Simulation summary

Q: What does r²SCAN give for Ge1 O4 Ti1 (space group I$\bar{4}$m2) (-1.2% biaxial strain in the (001) plane) (remark: doubtful)?
A: The mean electron effective mass is 1.12 m_e.

Q: What does r²SCAN give for F6 Ra1 Sn1 (space group R$\bar{3}$)?
A: The mean electron effective mass is 0.56 m_e.

Q: What does r2SCAN+SOC give for K2Li4LaAcAs4 (space group C2/m) (remark: doubtful)?
A: The mean electron effective mass is 0.77 m_e.

Task: estimate the mBJ result for Be1 Pb3 S1 Te3 (space group R3m).
Answer: mean electron effective mass 1.26 m_e

Task: estimate the r²SCAN result for Be2 F3 H1 (space group C2).
Answer: mean electron effective mass 2.39 m_e

Task: estimate the TASK result for AgZnVS2O2 (space group C2).
Answer: mean electron effective mass 1.26 m_e

Task: estimate the r²SCAN result for Cs1 Rb1 S1 (space group P4/nmm).
Answer: mean electron effective mass 0.37 m_e

Task: estimate the r²SCAN result for Hg1 S2 Se2 Zn3 (space group C2).
Answer: mean electron effective mass 0.13 m_e

Q: What does PBEsol give for O6 Sc1 Sr2 Ta1 (space group P4/mmm)?
A: The mean electron effective mass is 0.57 m_e.

Task: estimate the r²SCAN result for F6 Na2 Zr1 (space group P$\bar{6}$2m).
Answer: mean electron effective mass 1.90 m_e

Q: What does r2SCAN+D3(BJ) give for Al3 Cl4 O4 V1 (space group Fmm2) (remark: doubtful)?
A: The mean electron effective mass is 6.39 m_e.

Q: What does WC give for Hf1 Li1 Pt1 Tl1 (space group F$\bar{4}$3m)?
A: The mean electron effective mass is 1.22 m_e.